Calculated properties

SnGe₄Si in No. 156
functional: DFT-PBE
V/N: 25 A^3/atom